Calculated properties

compound & symmetry & theory & result \\
\hline
Sn12PtPd6 & No. 148 & r²SCAN & Pd 4d contribution to N(EF) in states per eV per Pd atom 0.16; Pt 5d contribution to N(EF) in states per eV per Pt atom 0.16; Sn 5s contribution to N(EF) in states per eV per Sn atom 0.075; Sn 5p contribution to N(EF) in states per eV per Sn atom 0.39 \\
Nb2Ta4C3As3 & No. 15 & r²SCAN & Ta 5d contribution to N(EF) in states per eV per Ta atom 0.42; Nb 4d contribution to N(EF) in states per eV per Nb atom 0.54; C 2p contribution to N(EF) in states per eV per C atom 0.074; As 4s contribution to N(EF) in states per eV per As atom 0.014; As 4p contribution to N(EF) in states per eV per As atom 0.15 \\
Y3Co4Ga2 & C2/m & r²SCAN & Y 4d contribution to N(EF) in states per eV per Y atom 0.61; Co 3d contribution to N(EF) in states per eV per Co atom 0.51; Ga 4s contribution to N(EF) in states per eV per Ga atom 0.021; Ga 4p contribution to N(EF) in states per eV per Ga atom 0.27 \\
CuPtAsS2 & Cmc21 & r²SCAN & Cu 3d contribution to N(EF) in states per eV per Cu atom 0.024; Pt 5d contribution to N(EF) in states per eV per Pt atom 0.046; As 4s contribution to N(EF) in states per eV per As atom 0.014; As 4p contribution to N(EF) in states per eV per As atom 0.016; S 3p contribution to N(EF) in states per eV per S atom 0.032 \\
In2Ni6Sc3 & No. 229 & r²SCAN & Sc 3d contribution to N(EF) in states per eV per Sc atom 0.60; Ni 3d contribution to N(EF) in states per eV per Ni atom 0.45; In 5s contribution to N(EF) in states per eV per In atom 0.020; In 5p contribution to N(EF) in states per eV per In atom 0.50 \\
Pt7Ag6 & R-3m & r²SCAN & Pt 5d contribution to N(EF) in states per eV per Pt atom 0.62; Ag 4d contribution to N(EF) in states per eV per Ag atom 0.050 \\
AuCa4Ge3 & No. 25 & r²SCAN & Ca 3d contribution to N(EF) in states per eV per Ca atom 0.42; Au 5d contribution to N(EF) in states per eV per Au atom 0.12; Ge 4s contribution to N(EF) in states per eV per Ge atom 0.021; Ge 4p contribution to N(EF) in states per eV per Ge atom 0.52 \\
PdErGe & No. 44 & r²SCAN & Er 5d contribution to N(EF) in states per eV per Er atom 0.40; Pd 4d contribution to N(EF) in states per eV per Pd atom 0.20; Ge 4s contribution to N(EF) in states per eV per Ge atom 0.015; Ge 4p contribution to N(EF) in states per eV per Ge atom 0.37 \\
Pt3Hf2Mg2 & No. 166 & r²SCAN & Hf 5d contribution to N(EF) in states per eV per Hf atom 0.51; Pt 5d contribution to N(EF) in states per eV per Pt atom 0.12 \\
ZnScGe & No. 194 & r²SCAN & Sc 3d contribution to N(EF) in states per eV per Sc atom 0.34; Zn 3d contribution to N(EF) in states per eV per Zn atom 0.007; Ge 4s contribution to N(EF) in states per eV per Ge atom 0.006; Ge 4p contribution to N(EF) in states per eV per Ge atom 0.088 \\
Sc8IrAu2 & C2/m & r²SCAN & Sc 3d contribution to N(EF) in states per eV per Sc atom 0.39; Ir 5d contribution to N(EF) in states per eV per Ir atom 0.091; Au 5d contribution to N(EF) in states per eV per Au atom 0.042 \\
CoMnZrP2 & No. 119 & r²SCAN & Zr 4d contribution to N(EF) in states per eV per Zr atom 0.68; Mn 3d contribution to N(EF) in states per eV per Mn atom 0.95; Co 3d contribution to N(EF) in states per eV per Co atom 0.41; P 3p contribution to N(EF) in states per eV per P atom 0.072 \\
IrCaO3 & No. 182 & r²SCAN & Ca 3d contribution to N(EF) in states per eV per Ca atom 0.053; Ir 5d contribution to N(EF) in states per eV per Ir atom 1.17; O 2p contribution to N(EF) in states per eV per O atom 0.29 \\
AgPd4Y & No. 216 & r²SCAN & Y 4d contribution to N(EF) in states per eV per Y atom 0.93; Pd 4d contribution to N(EF) in states per eV per Pd atom 0.64; Ag 4d contribution to N(EF) in states per eV per Ag atom 0.034 \\
Pt2LaGe2 & No. 11 & r²SCAN & La 5d contribution to N(EF) in states per eV per La atom 0.66; La 4f contribution to N(EF) in states per eV per La atom 0.094; Pt 5d contribution to N(EF) in states per eV per Pt atom 0.33; Ge 4s contribution to N(EF) in states per eV per Ge atom 0.065; Ge 4p contribution to N(EF) in states per eV per Ge atom 0.36 \\
L12 Rh3Ta & No. 221 & r²SCAN & Ta 5d contribution to N(EF) in states per eV per Ta atom 0.18; Rh 4d contribution to N(EF) in states per eV per Rh atom 0.49 \\
TmNi4In & F-43m & r²SCAN & Tm 5d contribution to N(EF) in states per eV per Tm atom 0.25; Ni 3d contribution to N(EF) in states per eV per Ni atom 0.81; In 5s contribution to N(EF) in states per eV per In atom 0.061; In 5p contribution to N(EF) in states per eV per In atom 0.38 \\
Fe2CoCsCl8 & No. 2 & r2SCAN+U+rVV10 & Co 3d contribution to N(EF) in states per eV per Co atom 0.034; Fe 3d contribution to N(EF) in states per eV per Fe atom 2.96; Cl 3p contribution to N(EF) in states per eV per Cl atom 0.20 \\
Sn2Mg5La & No. 71 & r²SCAN & La 5d contribution to N(EF) in states per eV per La atom 1.15; La 4f contribution to N(EF) in states per eV per La atom 0.095; Sn 5s contribution to N(EF) in states per eV per Sn atom 0.043; Sn 5p contribution to N(EF) in states per eV per Sn atom 0.12 \\
Al8Ga2Pd3 & No. 65 & r²SCAN & Pd 4d contribution to N(EF) in states per eV per Pd atom 0.12; Ga 4s contribution to N(EF) in states per eV per Ga atom 0.027; Ga 4p contribution to N(EF) in states per eV per Ga atom 0.17; Al 3p contribution to N(EF) in states per eV per Al atom 0.17 \\
Mg3MnAu12 & P4/mmm & r²SCAN & Mn 3d contribution to N(EF) in states per eV per Mn atom 0.28; Au 5d contribution to N(EF) in states per eV per Au atom 0.085 \\
Y4Pd & I-42d & r²SCAN & Y 4d contribution to N(EF) in states per eV per Y atom 0.92; Pd 4d contribution to N(EF) in states per eV per Pd atom 0.099 \\
Pd2SnAs & P21/c & r²SCAN & Pd 4d contribution to N(EF) in states per eV per Pd atom 0.25; Sn 5s contribution to N(EF) in states per eV per Sn atom 0.095; Sn 5p contribution to N(EF) in states per eV per Sn atom 0.34; As 4s contribution to N(EF) in states per eV per As atom 0.075; As 4p contribution to N(EF) in states per eV per As atom 0.47 \\
Al2GaZr2 & No. 43 & r²SCAN & Zr 4d contribution to N(EF) in states per eV per Zr atom 0.80; Ga 4s contribution to N(EF) in states per eV per Ga atom 0.010; Ga 4p contribution to N(EF) in states per eV per Ga atom 0.11; Al 3p contribution to N(EF) in states per eV per Al atom 0.14 \\